Simulation summary

Crystal  Space group  Method  Remark  ΔH_f [eV per atom]
PtSe  R3m  rSCAN  doubtful: it includes the strain energy of another functional's geometry  -0.2
MgSc₃Ag₂  P4/mmm  OFR2  -  -0.2
ZnIn2PbCl6  R3  WC  doubtful: it includes the strain energy of another functional's geometry  -1.0
Ge2STe3  Cm  BEEF-vdW  -  -0.1